First-principles data

We ran r2SCAN on La2Y3LuO9 [P3m1] and found that its conduction-band effective mass is 1.08 m₀.
We ran HSE06 on K4WO5 [I4] (-1% biaxial strain in the (110) plane) and found that its conduction-band effective mass is 0.71 m₀.
We ran TPSS on SnGeO4 [Cmmm] (+1.2% biaxial strain in the (100) plane) and found that its conduction-band effective mass is 0.17 m₀.
When Mg3Al2SiO8 [Cm] (+0.5% biaxial strain in the (010) plane) is calculated with r2SCAN, the conduction-band effective mass is 0.38 m₀.
We ran LDA on In2Mg2O5 [P-3m1] and found that its conduction-band effective mass is 0.26 m₀.
When NaBiSTe [R3m] is calculated with WC, the conduction-band effective mass is 0.16 m₀.
When MgZnSnO4 [Cm] is calculated with PBEsol, the conduction-band effective mass is 0.26 m₀.
When caesium silver bismuth chloride double perovskite [Fm-3m] (-2.25% biaxial strain in the (001) plane) is calculated with r2SCAN, the conduction-band effective mass is 0.38 m₀.
When ZnMoO4 [I41/a] is calculated with PBEsol, the conduction-band effective mass is 0.99 m₀.
We ran r2SCAN on Mg2CdAs2O8 [P-1] (on the lattice of Mg2CuAs2O8) (remark: doubtful) and found that its conduction-band effective mass is 0.39 m₀.
We ran HLE16 on Cs2TlCl5 [I4mm] (+0.75% uniaxial strain along [110]) and found that its conduction-band effective mass is 1.34 m₀.
We ran r2SCAN+rVV10 on Ge2N2O [Imm2] and found that its conduction-band effective mass is 0.32 m₀.
When Ca8BiAsTe4Br2 [C222] is calculated with PBEsol, the conduction-band effective mass is 0.31 m₀.
We ran PBEsol on InAl5PAs5 [P3m1] and found that its conduction-band effective mass is 0.41 m₀.
When Mg8SeTe7 [Pmm2] (+4.5% uniaxial strain along [010], other dimensions held) is calculated with SCAN, the conduction-band effective mass is 0.21 m₀.
When CH7N7O4 [Pc] (-3% biaxial strain in the (001) plane) is calculated with HISS (remark: doubtful), the conduction-band effective mass is 5.22 m₀.
We ran PBEsol on a sheet of SnS (remark: doubtful) and found that its conduction-band effective mass is 0.15 m₀.
When Zn5S3Se2 [R3m] (-2.25% uniaxial strain along [0001], other dimensions held) is calculated with mBJ, the conduction-band effective mass is 0.24 m₀.
When MgGeF6 [P-31c] is calculated with LDA, the conduction-band effective mass is 0.61 m₀.
We ran WC on Rb3TcO4 [I-42m] (+1% uniaxial strain along [100]) and found that its conduction-band effective mass is 1.46 m₀.
We ran mTASK on Zn2OS [Pmmn] and found that its conduction-band effective mass is 0.42 m₀.
When Ga2Al2As3Sb [P3m1] is calculated with r2SCAN, the conduction-band effective mass is 0.09 m₀.
When Ba2BiSb3O8 [Cm] is calculated with rev-vdW-DF2, the conduction-band effective mass is 2.07 m₀.
We ran r2SCAN on Ag3TeS3F [R3m] (remark: doubtful) and found that its conduction-band effective mass is 0.72 m₀.
We ran MS2 on TiPd2O6 [P-31m] and found that its conduction-band effective mass is 0.67 m₀.
When SrAuO2 [C2/m] is calculated with MS-B86bl, the conduction-band effective mass is 0.57 m₀.
We ran PBEsol on Si3C4 [C2/m] and found that its conduction-band effective mass is 0.40 m₀.
When ZrTiSnS6 [R3] is calculated with GLLB-SC, the conduction-band effective mass is 0.79 m₀.
We ran HLE17 on C18H12P4 [P-1] (remark: doubtful) and found that its conduction-band effective mass is 1.84 m₀.
We ran WC on Pb2Cd2SSe3 [Cm] (remark: doubtful) and found that its conduction-band effective mass is 0.20 m₀.
When higher manganese silicide Mn4Si7 (-1.6% uniaxial strain along [001]) is calculated with TM (remark: doubtful: the cell isn't fully relaxed), the conduction-band effective mass is 1.67 m₀.
When Sc3CuSnSe7 [P6_3] is calculated with r2SCAN, the conduction-band effective mass is 0.39 m₀.